r2SCAN+D4 predicts that a neutral Te vacancy (V_Te) (next to 1 Bi and 5 Sb) in BiSb5Se6Te3 in No. 1 (supercell size: 30 atoms, reference: pure elements) (remark: doubtful: it includes the strain energy of another functional's geometry) has a formation energy E_f of 1.37 eV.